## Hf1 Si1 Ta1 (Fmmm, #69)
MACE-MPA-0 (machine-learned potential) results
bulk modulus: 179 GPa

## Al4 Ba1 (Immm, #71), Rb-on-Ba substitution, 11.1% Rb doping, -3% biaxial strain in the (100) plane
DFT-PBE results
density of states within about 0.4 eV of the Fermi level: 0.297 states/eV per atom